Within DFT-PBEsol, the band of the symmetric Si-C stretch of CH3 bonded to Si (mixed with the symmetric Si-O stretch of O bonded to two Si; 4 modes per cell) on SiO2(101) (α-cristobalite) terminated by 2.4 OH and 2.4 trimethylsilyloxy groups per nm² (1.6 nm² cell) (remark: such values missed their lab check in r2SCAN+rVV10; one of several forms of this termination; less sure, as it couples to atoms that were held) is found to have an intensity-weighted average harmonic wavenumber of 587 cm-1. N on O's site in cubic Sc2O3 in Ia-3 (charge -1, C1 symmetry, local vibrational mode: the only one) was studied in PBEsol at r²SCAN's lattice (remark: its lab check passed, but had no case like this; may lie within the host's longitudinal optical band), where its harmonic vibrational wavenumber equals 715 cm-1. Within DFT (r2SCAN), Ge on Y's site next to N on O's site in cubic Y2O3 in Ia-3 (charge +1, C1 symmetry, local vibrational mode: the highest of 4) (remark: its lab check passed, but had no case like this) is found to have a harmonic vibrational wavenumber of 670 cm-1 and a localised-mode wavenumber in the harmonic approximation for ¹⁵N rather than ¹⁴N on the defect's N site of 665 cm-1. Within r²SCAN+rVV10, a gain peak (mostly the twist of CH2 bonded to two C; the higher in wavenumber of 2 such) in the infrared difference spectrum (after less before, reacting groups only, field normal to the surface, 20 cm-1 line width) of the step Ru(chd)(CO)3 → Ru(chd)(CO)2* + CO (chd = 1,3-cyclohexadiene) on hydroxylated α-Al2O3(0001), with 15.3 bridging OH per nm² (1.4 nm² cell) (remark: such values missed their lab check in r2SCAN+rVV10; the product may have lower forms) is found to have an ω_harm of 1272 cm-1. Beryllium at the gallium position neighboring manganese at the gallium position in wurtzite gallium mononitride in P63mc (charge +1, Cs symmetry, local vibrational mode: the highest of 3 found about its light atoms, in a phonon gap) was studied in RPBE at r²SCAN's lattice (remark: its lab check passed, but had no case like this), where its harmonic vibrational wavenumber equals 465 cm-1. Sodium at the calcium position neighboring a hydrogen interstitial defect in alpha-calcium difluoride (charge 0, C2v symmetry, local vibrational mode: the 2nd highest of 4, a bend or wag of H across its bonds to F and F) was studied in DFT (r2SCAN), where its harmonic vibrational wavenumber equals 1522 cm-1 and its harmonic vibrational frequency of the deuterated defect (H → D) equals 1086 cm-1. Carbon at the oxygen position neighboring titanium at the indium position in bixbyite diindium trioxide in Ia-3 (charge +1, C1 symmetry, local vibrational mode: the highest of 2) was studied in PBEsol at r²SCAN's lattice (remark: its lab check passed, but had no case like this), where its harmonic vibrational wavenumber equals 838 cm-1. Within r²SCAN+rVV10, the band of the symmetric W-N stretch of N bonded to two C and two W (mixed with the torsion of CH3 bonded to N; one mode per cell) at the reacting site after the step SiMe3(NMe2) → SiMe3* + NMe2* on θ_O = 0.5 ML on W(110), threefold hollow sites, (2×1) (1.1 nm² cell) (remark: such values missed their lab check in r2SCAN+rVV10; the product may have lower forms) is found to have an ω_harm of 327 cm-1 and an ω_harm (D in place of H) of 299 cm-1. The band of the Al-O stretch of O bonded to Al and two Hf (mixed with the skeletal bend at Hf bonded to six O; one mode per cell) at the reacting site after the step O-H* + AlEt3 → O-AlEt2* + C2H6 on hydroxylated monoclinic HfO2(-111) with terminal and bridging OH densities of 2.3 and 2.3 nm⁻² respectively (1.3 nm² cell) was studied in rev-vdW-DF2 (remark: such values missed their lab check in r2SCAN+rVV10; the product may have lower forms), where its ω_harm equals 726 cm-1. The band of the C-C stretch of CH bonded to two C (mixed with the Si-C stretch of C bonded to two C and Si; bend of CH bonded to two C; the 4th highest in wavenumber of 4 such; one mode per cell) at the reacting site after the step Si-H* + SiPh(OMe)3 → Si-SiPh(OMe)2* + MeOH on H-saturated Si(100)-2×1 (two H per dimer, one on each Si) (1.2 nm² cell) was studied in DFT-PBEsol (remark: the product may have lower forms), where its ω_harm equals 1106 cm-1. The band of the bend of OH bonded to Si (one mode per cell) at the reacting site after the step O-SiH3* + H2O → O-SiH2(OH)* + H2 (earlier: SiH3(NiPr2) binds at O-H and loses NiPr2 as HNiPr2) on a-InGaZnO4 surface at a coverage of 6.9 OH/nm² (1.2 nm² cell) was studied in rev-vdW-DF2 (remark: such values missed their lab check in r2SCAN+rVV10; one small patch, and a learned potential made the glass; the product may have lower forms), where its ω_harm equals 1183 cm-1. Within rev-vdW-DF2, the band of the in-plane vibration of H bonded to three Ir (the lower in wavenumber of 2 such; one mode per cell) at the reacting site after the step Ru(EtCp)2 → C14H17Ru* + H* (Ru(EtCp)2 dissociates at a C-H bond of an ethyl's CH3) on Ir(111) (clean) (1.0 nm² cell) (remark: such values missed their lab check in r2SCAN+rVV10; the product may have lower forms) is found to have an ω_harm of 572 cm-1. Gallium at the aluminum position neighboring silicon at the aluminum position in wurtzite aluminium nitride in P63mc (charge -1, Cs symmetry, local vibrational mode: the only one, mainly a stretch of N-Si) was studied in RPBE at r²SCAN's lattice, where its ω_harm (72-site cell, 1 k-point) equals 963 cm-1. The band of the symmetric Ru-O stretch of O bonded to three Ru (the lower in wavenumber of 2 such; one mode per cell) at the reacting site after the step RuO4 → RuO3* + O* on Ru(0001) (clean) (1.0 nm² cell) was studied in r²SCAN+rVV10 (remark: such values missed their lab check in r2SCAN+rVV10; the product may have lower forms), where its ω_harm equals 523 cm-1. The band of the antisymmetric Mo-O stretch of O bonded to Mo and Rh (one mode per cell) at the reacting site after the step MoO2Cl2 → MoO2Cl* + Cl* on Rh(111) (clean) (1.0 nm² cell) was studied in DFT-PBEsol (remark: such values missed their lab check in r2SCAN+rVV10; the product may have lower forms), where its ω_harm equals 781 cm-1. The band of the O-H stretch of weakly hydrogen-bonded OH bonded to three La (the lower in wavenumber of 2 such; one mode per cell) at the reacting site before the step O-H* + MoO2Cl2 → O-MoO2Cl* + HCl on hydroxylated hexagonal La2O3(0001), with 10.0 OH per nm² (1.2 nm² cell) was studied in rev-vdW-DF2 (remark: such values missed their lab check in r2SCAN+rVV10; one of several forms of this termination), where its ω_harm equals 3582 cm-1.